Compound  Symmetry  Theory  Result
Mg5BaSi3  Cmcm  HSE06 with spin–orbit coupling  intrinsic Seebeck coefficient at 300 K with DOS scattering 19 μV/K; intrinsic Seebeck coefficient at 600 K with DOS scattering -8 μV/K
ZnMn3O10  P1  r2SCAN+U+rVV10  effective mass of electrons at an angle of 19° to [1−11] 3.6 m0; effective mass of electrons at an angle of 9° to [110] 7.4 m0; effective mass of electrons at an angle of 6° to [1−1−1] 23 m0
SnHgCu2S4  I-42m  DFT-r2SCAN  Hg quadrupolar coupling constant C_Q (absolute value) 22.9 MHz; highest nuclear quadrupole resonance frequency of mercury 11.4 MHz
RhCu2K3Cl9  P-3m1  DFT-HSE06  largest unsigned sphere-projected magnetic moment among copper sites 0.35 μB; largest unsigned sphere-projected magnetic moment among chlorine sites 0.14 μB